According to r2SCAN+rVV10, La0.46Si0.35Ti0.19O1.77 glass (remark: a learned potential made the glass; this method failed its lab check; its conductivities tend to be low) has a kAF (T = 300 K) of 0.667 W/mK and a thermal diffusivity α at room temperature of 0.314 mm²/s.